Simulation summary

GaN, complex formed by a germanium atom occupying a gallium lattice site and a missing gallium atom, charge +1, spin 3/2, about C1 symmetry, nucleus: Ga with 4 N at 1.92 to 1.97 Å, 5.18 Å from the atom with the most spin by HSE06 (remark: the ground state is unsure; the isotropic part lacks core polarization) → ⁶⁹Ga principal hyperfine coupling constant (smallest in magnitude) -36.5 MHz, intermediate-magnitude principal value of the ⁶⁹Ga hyperfine tensor -37.1 MHz, largest-magnitude principal value of the ⁶⁹Ga hyperfine tensor -37.9 MHz